- m-HfO2, La_Hf-Li_i associate, charge +2, spin 1, about C1 symmetry, nucleus: O with 1 O at 2.10 Å and 4 Hf at 2.17 to 2.49 Å, 4.81 Å from the atom with the most spin: r²SCAN on HSE06 geometries (remark: in a test radical the isotropic part was over 25% off the all-electron value) a_iso(¹⁷O) -45.0 MHz, ¹⁷O anisotropic HFCC A_aniso (A∥ = A_iso + 2A_aniso) -35.7 MHz
- bixbyite Y2O3, Hf_Y, charge 0, spin 1/2, on the Y site with 6 O at a mean 2.28 Å, about C1 symmetry, nucleus: O with 4 Y at 2.22 to 2.29 Å, 2.24 Å from the atom with the most spin: DD-PBE0 on HSE06 geometries a_iso(¹⁷O) -15.7 MHz, ¹⁷O anisotropic HFCC A_aniso (A∥ = A_iso + 2A_aniso) -3.67 MHz, ¹⁷O quadrupolar coupling constant CQ -0.86 MHz, spin density integrated over the atom's Voronoi cell 0.067 electrons
- corundum (Al2O3), Ga_Al-Mg_Al associate, charge +1, spin 1, about C1 symmetry, nucleus: O with 3 Al at 1.88 to 2.06 Å and 1 Mg at 2.34 Å, with the most spin: DD-PBE0 on HSE06 geometries a_iso(¹⁷O) -28.0 MHz, ¹⁷O anisotropic HFCC A_aniso (A∥ = A_iso + 2A_aniso) -61.0 MHz, ¹⁷O quadrupolar coupling constant CQ -13.6 MHz, spin density integrated over the atom's Voronoi cell 0.789 electrons
- HfZrO4 [Pc], N_O-Si_Hf associate, polar orthorhombic phase, Hf and Zr in alternate (001) planes, charge 0, spin 1/2, on the O site with 2 Hf and 1 Zr at a mean 2.11 Å, about C1 symmetry, nucleus: O with 1 Si at 1.98 Å, 2 Zr at 2.15 to 2.31 Å and 1 Hf at 2.18 Å, 2.64 Å from the atom with the most spin: DD-PBE0 on HSE06 geometries (remark: this charge is never the stable one) a_iso(¹⁷O) -8.63 MHz, ¹⁷O anisotropic HFCC A_aniso (A∥ = A_iso + 2A_aniso) -4.12 MHz, ¹⁷O quadrupolar coupling constant CQ -1.76 MHz, spin density integrated over the atom's Voronoi cell 0.023 electrons
- monoclinic ZrO2 [P21/c], C on O's site next to Ga on Zr's site, charge 0, spin 1/2, on the O site with 3 Zr at a mean 2.09 Å, about C1 symmetry, nucleus: O with 3 Zr at 2.03 to 2.18 Å, 2.98 Å from the atom with the most spin: DFT-HSE06 (remark: this charge is never the stable one) a_iso(¹⁷O) -6.80 MHz, ¹⁷O anisotropic HFCC A_aniso (A∥ = A_iso + 2A_aniso) -2.43 MHz, ¹⁷O quadrupolar coupling constant CQ 0.73 MHz, nuclear quadrupole coupling asymmetry η 0.48, spin density integrated over the atom's Voronoi cell 0.019 electrons, s-projected spin magnetization within the atom's PAW sphere 0.001 electrons
- zircon-type HfSiO4, Al_Si-Si_Hf associate, charge 0, spin 1/2, about C1 symmetry, nucleus: O with 1 Si at 1.64 Å and 1 Hf at 2.12 Å, 2.18 Å from the atom with the most spin: DD-PBE0 on HSE06 geometries (remark: a lower, rearranged state exists) a_iso(¹⁷O) -90.5 MHz, ¹⁷O anisotropic HFCC A_aniso (A∥ = A_iso + 2A_aniso) -71.8 MHz, ¹⁷O quadrupolar coupling constant CQ 6.90 MHz, spin density integrated over the atom's Voronoi cell 0.435 electrons
- tetragonal GeO2, Rh_Ge, charge +1, spin 1, about D2h symmetry, nucleus: O with 2 Ge at 1.89 to 1.95 Å and 1 Rh at 1.91 Å, 1.91 Å from the atom with the most spin, mean of 4 alike: r²SCAN on HSE06 geometries (remark: in a test radical the isotropic part was over 25% off the all-electron value) a_iso(¹⁷O) -10.6 MHz, ¹⁷O anisotropic HFCC A_aniso (A∥ = A_iso + 2A_aniso) -13.8 MHz
- alpha-quartz SiO2, C_Si-Li_i associate, charge 0, spin 1/2, about C1 symmetry, nucleus: O with 1 C at 1.35 Å and 1 Si at 1.64 Å, 1.35 Å from the atom with the most spin: r²SCAN on HSE06 geometries (remark: in a test radical the isotropic part was over 25% off the all-electron value) a_iso(¹⁷O) -15.1 MHz, ¹⁷O anisotropic HFCC A_aniso (A∥ = A_iso + 2A_aniso) -18.5 MHz
- Si2N2O [Cmc21], B on Si's site next to O on N's site, charge +1, spin 1/2, about C1 symmetry, nucleus: O with 2 Si at 1.65 Å, part of the defect, 2.98 Å from the atom with the most spin: DD-PBE0 on HSE06 geometries a_iso(¹⁷O) 0.78 MHz, ¹⁷O anisotropic HFCC A_aniso (A∥ = A_iso + 2A_aniso) -0.34 MHz, ¹⁷O quadrupolar coupling constant CQ -4.75 MHz, spin density integrated over the atom's Voronoi cell 0.000 electrons
- beta-Ga2O3, K_Ga, charge +1, spin 3/2, on the Ga site with 4 O at a mean 1.84 Å, about C1 symmetry, nucleus: O with 2 Ga at 1.87 to 1.94 Å and 1 K at 2.35 Å, 3.84 Å from the atom with the most spin: r²SCAN on HSE06 geometries (remark: a lower, rearranged state exists; in a test radical the isotropic part was over 25% off the all-electron value) a_iso(¹⁷O) -36.3 MHz, ¹⁷O anisotropic HFCC A_aniso (A∥ = A_iso + 2A_aniso) -35.1 MHz
- zircon-type ZrSiO4, P_Si-H_i associate, charge -1, spin 1/2, about C1 symmetry, nucleus: O with 1 Si at 1.61 Å and 2 Zr at 2.19 to 2.23 Å, 2.23 Å from the atom with the most spin: PBEsol on HSE06 geometries (remark: this charge is never the stable one) a_iso(¹⁷O) 5.46 MHz, ¹⁷O anisotropic HFCC A_aniso (A∥ = A_iso + 2A_aniso) -0.48 MHz, spin density integrated over the atom's Voronoi cell 0.025 electrons
- rutile SnO2 [P42/mnm], Al on Sn's site next to Ta on Sn's site, charge +1, spin 1/2, about Cs symmetry, nucleus: O with 1 Al at 2.03 Å and 2 Sn at 2.21 to 2.25 Å, with the most spin: PBEsol on HSE06 geometries a_iso(¹⁷O) -18.3 MHz, ¹⁷O anisotropic HFCC A_aniso (A∥ = A_iso + 2A_aniso) -66.1 MHz, ¹⁷O quadrupolar coupling constant CQ -3.23 MHz, spin density integrated over the atom's Voronoi cell 0.460 electrons